Simulation summary

Calculations on the third transition state in the aqueous cleavage of the Si-Si bond of Si(AsH2)(SiH3)(OH)-SiH3 (a cluster model of silicon with arsenic) by HF2⁻ (3 further explicit waters, etchant at 1 mol/L, associative path; at this point: 3 H transfers) with ωB97M-V/SMD//B3LYP-D4 yield an IAO net charge q(Si) of the central atom of 1.20 e and an IAO-derived partial atomic charge on the Si being displaced of -0.14 e.
Calculations on B-site Ti substitutional in a freestanding hexagonal BN sheet with r²SCAN+rVV10 yield a lowest-energy charge state for a mid-gap Fermi level of 0.00 e.
With r²SCAN+rVV10//rev-vdW-DF2, we obtain for BO adsorbed on Ru/Si-terminated CsCl-type RuSi(110) (remark: the same calculation in rev-vdW-DF2 missed its lab check) a formation energy referenced to gas-phase BH3, H2O and H2 of -1.69 eV.
With rev-vdW-DF2, we obtain for the W_Si defect in the first atomic layer of Si-terminated t-MoSi2(112) (remark: this method missed its lab check on pure metals) an energy to replace one silicon atom with tungsten using the elemental solids as reservoirs of 2.67 eV and an energy of the impurity at this site relative to the same kind of site 4.4 Å deep (negative means more stable here) of 0.20 eV.
Calculations on one Fe atom on suspended single-layer 1T-PtSe2 with a closest-spaced pair of V_Se, one per face (at the site where it adsorbs) with r²SCAN+rVV10 yield a Fe Bader charge of 0.79 e, a local magnetic moment on the Fe atom from Hirshfeld partitioning of 3.43 μ_B, a total magnetic moment of 4 μ_B and a minimum Fe–Pt separation of 2.40 angstrom.
With RPBE//rev-vdW-DF2, we obtain for the surface reaction AlI3* + ScI3* ⟶ AlI4* + ScI2* on the Al/Sc-terminated Al3Sc(111) slab (remark: this method puts whole depositions too far uphill) a reaction energy relative to isolated adsorbed species, without coadsorbate interactions of 1.41 eV.
Calculations on the isolated neutral Y–Hf diatomic system (lowest electronic state found, classical scattering, repulsive part of the potential, vs. center-of-mass energy) with scalar-relativistic ωB97M-V (remark: not checked against measurements) yield a σMT(E = 100 eV) of 5.02 Å², a σMT(E = 300 eV) of 3.23 Å², a σMT(E = 1000 eV) of 1.83 Å² and a σMT(E = 3000 eV) of 1.02 Å².
Calculations on Si_Ti in a-Ti42C17N41 (avg. over sites) with PBEsol on r²SCAN geometries (remark: not checked against measurements; a learned potential made the glass; some hops differ from the host atom's; sites were chosen for an easy hop of the host's atom) yield a solute–vacancy binding energy for an adjacent Ti vacancy (positive = attraction) of 0.15 eV.
Calculations on gaseous GeH2(C2H4)⁺ (doublet, cation of: (ethylene)dihydridogermanium) with ωB97X-D3(BJ) yield a Hirshfeld partial charge on germanium of 0.57 e, a stockholder (Hirshfeld) charge on each H atom attached solely to the central Ge of 0.03 e, a Hirshfeld charge of the ethene ligand of 0.37 e, a Hirshfeld atomic spin population of germanium of 0.49, a Hirshfeld spin population ρ_spin of each single-atom H substituent on the central Ge of 0.01 and a Hirshfeld spin population on the ethylene ligand of 0.49.
With ωB97X-D3(BJ), we obtain for gaseous CH3CCl3⁺ (doublet, in loosely held pieces, cation of: 1,1,1-trichloroethane) an E_ZPE of 1.241 eV, an ω_min (harmonic) of 46 1/cm and a highest harmonic vibrational frequency of 3207 1/cm.
Calculations on the reaction Ru(dmbd)(CO)3 → C9H9O3Ru* + H* (by C-H scission; Ru(dmbd)(CO)3 = tricarbonyl(2,3-dimethylbutadiene)ruthenium) at a full inhibitor layer of bis(dimethylamino)dimethylsilane (bound by SiMe2(NMe2)2 → SiC6H17N2* + ½ H2; 1.9 per nm²) on clean Ru(0001) (A = 1.57 nm² per cell) with rev-vdW-DF2//r²SCAN+rVV10 (remark: not checked against measurements; an unconfirmed saddle; the inhibitors move aside, over an unknown barrier) yield an apparent activation energy relative to the separated reactants of 0.97 eV, an ETS − EIS, with the adsorbed state as initial state (IS) of 1.41 eV and a shift of the transition-state energy by the inhibitor, inhibited less uninhibited surface, each at its best site of 4.15 eV.
Calculations on an In atom (bonded to 5 O; 2.54 Å from the defect) at interstitial H (charge +1; as a hydroxyl; nearest metals Zn at 2.5 Å, In at 2.5 Å, In at 2.6 Å, Ga at 2.7 Å and In at 3.1 Å) in non-crystalline In–Ga–Zn oxide with [In]:[Ga]:[Zn] = 2:1:1 with LAK on r²SCAN geometries (remark: such values missed their lab check, which had only other elements; a learned potential made the glass) yield a ¹¹⁵In quadrupolar coupling constant C_Q of -202 MHz.